{"formula": "indium oxide", "sg": "Pbcn, No. 60", "case": "indium diffusion via vacancies, ion charge: 3, path: the easiest", "xc": "r2SCAN on a learned potential's paths", "migration barrier Em [eV]": 0.92}